| Compound | System | Functional | Remark | Molecular adsorption energy (negative if bound) [eV] |
|---|---|---|---|---|
| a-SiO$_{2}$ slab with 4.1 surface OH per nm² | butylphosphonic acid adsorbed, lateral cell area: 1.45 nm² | rev-vdW-DF2//r²SCAN+rVV10 | not checked against measurements; one patch of a glass that a learned potential made; the slab has a lower form | -1.52 |